DFT results

According to r2SCAN+U, NiAl₂GeO₆ (R3, #146) (at a temperature of 300 K) has a lattice thermal conductivity of 20 W/(m K), an isotopically pure lattice thermal conductivity of 21 W/(m K), a lattice thermal conductivity in 100 nm grains of 10 W/(m K), a lattice thermal diffusivity of 6.5 mm²/s, an isochoric heat capacity of 3.13 MJ/(m³ K) and a heat capacity weighted anharmonic linewidth percent of frequency of 1.1.

According to r2SCAN+rVV10, Ba₂SrAl₂As₄ (C2/m, #12) (at a temperature of 300 K) has a lattice thermal conductivity of 2.6 W/(m K), an isotopically pure lattice thermal conductivity of 2.6 W/(m K), a lattice thermal conductivity in 100 nm grains of 1.8 W/(m K), a lattice thermal diffusivity of 1.9 mm²/s, an isochoric heat capacity of 1.40 MJ/(m³ K) and a heat capacity weighted anharmonic linewidth percent of frequency of 1.5.

According to r²SCAN, UO₃ (P2₁2₁2₁, #19) (at a temperature of 300 K) has a lattice thermal conductivity (a) of 3.8 W/(m K), a lattice thermal conductivity (b) of 4.0 W/(m K) and a lattice thermal conductivity (c) of 2.7 W/(m K).

At the r2SCAN+rVV10 level, Ni₂P₂Se₃S₃ (P1, #1) (at a temperature of 600 K) shows a lattice thermal conductivity of 3.3 W/(m K), an isotopically pure lattice thermal conductivity of 3.3 W/(m K), a lattice thermal conductivity in 100 nm grains of 2.3 W/(m K), a lattice thermal diffusivity of 1.6 mm²/s, an isochoric heat capacity of 2.00 MJ/(m³ K) and a heat capacity weighted anharmonic linewidth percent of frequency of 3.3.

According to r2SCAN+rVV10, BaAgScTe₃ (P2₁/m, #11) (at a temperature of 300 K) has a lattice thermal conductivity (a) of 1.0 W/(m K), a lattice thermal conductivity (b) of 2.0 W/(m K) and a lattice thermal conductivity (c) of 1.0 W/(m K).

According to r2SCAN+rVV10, Cs₂AgAuCl₆ (I4/mmm, #139) (at a temperature of 300 K) has a lattice thermal conductivity of 0.52 W/(m K), an isotopically pure lattice thermal conductivity of 0.52 W/(m K), a lattice thermal conductivity in 100 nm grains of 0.46 W/(m K), a lattice thermal diffusivity of 0.37 mm²/s, an isochoric heat capacity of 1.40 MJ/(m³ K) and a heat capacity weighted anharmonic linewidth percent of frequency of 7.9.

According to r²SCAN, langasite-type Sr₃Al₃TaSi₂O₁₄ (at a temperature of 300 K) has a lattice thermal conductivity of 2.8 W/(m K), an isotopically pure lattice thermal conductivity of 2.8 W/(m K), a lattice thermal conductivity in 100 nm grains of 2.2 W/(m K), a lattice thermal diffusivity of 1.2 mm²/s, an isochoric heat capacity of 2.26 MJ/(m³ K) and a heat capacity weighted anharmonic linewidth percent of frequency of 2.1.

At the r²SCAN level, melilite-type Pr₂Be₂GeO₇ (at a temperature of 600 K) shows a lattice thermal conductivity (a) of 3.9 W/(m K), a lattice thermal conductivity (b) of 3.9 W/(m K) and a lattice thermal conductivity (c) of 4.2 W/(m K).

At the r²SCAN level, Sr₃MgPtO₆ (R3̄c, #167) (at a temperature of 600 K) shows a lattice thermal conductivity (a) of 2.4 W/(m K), a lattice thermal conductivity (b) of 2.4 W/(m K) and a lattice thermal conductivity (c) of 3.4 W/(m K).

At the r²SCAN level, arsenopyrite-type RuSbTe (P2₁/c, #14) (at a temperature of 300 K) shows a lattice thermal conductivity (a) of 18 W/(m K), a lattice thermal conductivity (b) of 18 W/(m K) and a lattice thermal conductivity (c) of 18 W/(m K).

According to r2SCAN+U, Mg₂FeF₆ (P4₂/mnm, #136) (at a temperature of 300 K) has a lattice thermal conductivity (a) of 9.8 W/(m K), a lattice thermal conductivity (b) of 9.8 W/(m K) and a lattice thermal conductivity (c) of 11 W/(m K).

According to r²SCAN, ZnAlON (Pca2₁, #29) (at a temperature of 600 K) has a lattice thermal conductivity (a) of 12 W/(m K), a lattice thermal conductivity (b) of 10 W/(m K) and a lattice thermal conductivity (c) of 14 W/(m K).

At the r2SCAN+rVV10 level, Cu₂InGaTe₄ (I4̄2m, #121) (at a temperature of 300 K) shows a lattice thermal conductivity (a) of 10 W/(m K), a lattice thermal conductivity (b) of 10 W/(m K) and a lattice thermal conductivity (c) of 8.2 W/(m K).

At the r²SCAN level, Rb₂TiSi₃O₉ (P6₃/m, #176) (at a temperature of 300 K) shows a lattice thermal conductivity of 2.6 W/(m K), an isotopically pure lattice thermal conductivity of 2.6 W/(m K), a lattice thermal conductivity in 100 nm grains of 2.2 W/(m K), a lattice thermal diffusivity of 1.3 mm²/s, an isochoric heat capacity of 2.06 MJ/(m³ K) and a heat capacity weighted anharmonic linewidth percent of frequency of 2.3.

According to r2SCAN+rVV10, NaLi₂AcBi₂ (P3̄m1, #164) (at a temperature of 600 K) has a lattice thermal conductivity (a) of 2.1 W/(m K), a lattice thermal conductivity (b) of 2.1 W/(m K) and a lattice thermal conductivity (c) of 1.5 W/(m K).

At the r2SCAN+rVV10 level, AgZn₂GaTe₄ (I4̄2m, #121) (at a temperature of 300 K) shows a lattice thermal conductivity (a) of 4.6 W/(m K), a lattice thermal conductivity (b) of 4.6 W/(m K) and a lattice thermal conductivity (c) of 4.2 W/(m K).

At the r2SCAN+rVV10 level, Ca₃Se₂S (Immm, #71) (at a temperature of 600 K) shows a lattice thermal conductivity of 5.4 W/(m K), an isotopically pure lattice thermal conductivity of 5.5 W/(m K), a lattice thermal conductivity in 100 nm grains of 3.6 W/(m K), a lattice thermal diffusivity of 3.3 mm²/s, an isochoric heat capacity of 1.65 MJ/(m³ K) and a heat capacity weighted anharmonic linewidth percent of frequency of 2.2.

At the r²SCAN level, Zr₂Ni₂GaBi (I4̄2d, #122) (at a temperature of 300 K) shows a lattice thermal conductivity (a) of 8.7 W/(m K), a lattice thermal conductivity (b) of 8.7 W/(m K) and a lattice thermal conductivity (c) of 7.3 W/(m K).

According to r²SCAN, double perovskite Ca₂GaTaO₆ (at a temperature of 600 K) has a lattice thermal conductivity (a) of 3.2 W/(m K), a lattice thermal conductivity (b) of 3.0 W/(m K) and a lattice thermal conductivity (c) of 3.2 W/(m K).

At the r²SCAN level, BaZn(SeO₄)₂ (R3̄, #148) (at a temperature of 600 K) shows a lattice thermal conductivity (a) of 1.3 W/(m K), a lattice thermal conductivity (b) of 1.3 W/(m K) and a lattice thermal conductivity (c) of 0.95 W/(m K).

At the r²SCAN level, Sr₃SiO₅ (P4/ncc, #130) (at a temperature of 300 K) shows a lattice thermal conductivity of 1.8 W/(m K), an isotopically pure lattice thermal conductivity of 1.8 W/(m K), a lattice thermal conductivity in 100 nm grains of 1.6 W/(m K), a lattice thermal diffusivity of 0.81 mm²/s, an isochoric heat capacity of 2.24 MJ/(m³ K) and a heat capacity weighted anharmonic linewidth percent of frequency of 3.3.

At the r2SCAN+rVV10 level, InGa₇Sb₈ (F4̄3m, #216) (at a temperature of 600 K) shows a lattice thermal conductivity of 8.9 W/(m K), an isotopically pure lattice thermal conductivity of 9.0 W/(m K), a lattice thermal conductivity in 100 nm grains of 4.2 W/(m K), a lattice thermal diffusivity of 6.4 mm²/s, an isochoric heat capacity of 1.40 MJ/(m³ K) and a heat capacity weighted anharmonic linewidth percent of frequency of 1.4.

At the r²SCAN level, CrB-type VB (at a temperature of 600 K) (remark: metallic, and in good metals electrons carry most of the heat; by r2SCAN, their part is 73 W/(m K) at 300 K; the lattice part leaves out scattering by electrons, so may be too high) shows a lattice thermal conductivity of 63 W/(m K), an isotopically pure lattice thermal conductivity of 64 W/(m K), a lattice thermal conductivity in 100 nm grains of 31 W/(m K), a lattice thermal diffusivity of 15 mm²/s, an isochoric heat capacity of 4.10 MJ/(m³ K) and a heat capacity weighted anharmonic linewidth percent of frequency of 0.59.

At the r²SCAN level, alpha-PbO2-type SnO₂ (Pbcn, #60) (at a temperature of 300 K) shows a lattice thermal conductivity (a) of 27 W/(m K), a lattice thermal conductivity (b) of 25 W/(m K) and a lattice thermal conductivity (c) of 31 W/(m K). Measurements on SnO2 (rutile, P42/mnm) find a thermal conductivity of 55 W/(m K) (in the basal plane). Measurements on SnO2 (tetragonal, P42/mnm) find a thermal conductivity of 51.4 W/(m K) (single crystal, along c, 298 K, laser flash).

At the r²SCAN level, zircon-type ScAsO4 (I41/amd) (at 600 K) shows a lattice thermal conductivity (a) of 4.7 W/(m K), a lattice thermal conductivity (b) of 4.7 W/(m K) and a lattice thermal conductivity (c) of 5.8 W/(m K).

According to r2SCAN+rVV10, mackinawite (FeS) (P4/nmm, #129) (at a temperature of 600 K) has a lattice thermal conductivity (a) of 5.5 W/(m K), a lattice thermal conductivity (b) of 5.5 W/(m K) and a lattice thermal conductivity (c) of 0.90 W/(m K).

According to r²SCAN, SrTi(PO₄)₂ (C2/c, #15) (at a temperature of 600 K) has a lattice thermal conductivity of 1.7 W/(m K), an isotopically pure lattice thermal conductivity of 1.7 W/(m K), a lattice thermal conductivity in 100 nm grains of 1.6 W/(m K), a lattice thermal diffusivity of 0.62 mm²/s, an isochoric heat capacity of 2.76 MJ/(m³ K) and a heat capacity weighted anharmonic linewidth percent of frequency of 5.1.

At the r2SCAN+rVV10 level, 1T-HfSe2 (P-3m1) (at 300 K) shows a lattice thermal conductivity of 8.4 W/(m K), an isotopically pure lattice thermal conductivity of 8.4 W/(m K), a lattice thermal conductivity in 100 nm grains of 4.4 W/(m K), a lattice thermal diffusivity of 5.3 mm²/s, an isochoric heat capacity of 1.57 MJ/(m³ K) and a heat capacity weighted anharmonic linewidth percent of frequency of 2.8.

According to r²SCAN, PbAlO(BO₃) (Pnma, #62) (at a temperature of 600 K) has a lattice thermal conductivity (a) of 2.1 W/(m K), a lattice thermal conductivity (b) of 3.5 W/(m K) and a lattice thermal conductivity (c) of 2.5 W/(m K).

At the r2SCAN+rVV10 level, RbI3 (Pnma) (at 300 K) shows a lattice thermal conductivity (a) of 0.30 W/(m K), a lattice thermal conductivity (b) of 0.23 W/(m K) and a lattice thermal conductivity (c) of 0.28 W/(m K).

At the r²SCAN level, SrTaO₂N (Cc, #9) (at a temperature of 600 K) shows a lattice thermal conductivity of 2.7 W/(m K), an isotopically pure lattice thermal conductivity of 2.7 W/(m K), a lattice thermal conductivity in 100 nm grains of 2.5 W/(m K), a lattice thermal diffusivity of 0.92 mm²/s, an isochoric heat capacity of 2.94 MJ/(m³ K) and a heat capacity weighted anharmonic linewidth percent of frequency of 5.6.

At the r²SCAN level, SrYCuSe₂S (Cmcm, #63) (at a temperature of 300 K) shows a lattice thermal conductivity (a) of 3.0 W/(m K), a lattice thermal conductivity (b) of 1.5 W/(m K) and a lattice thermal conductivity (c) of 1.7 W/(m K).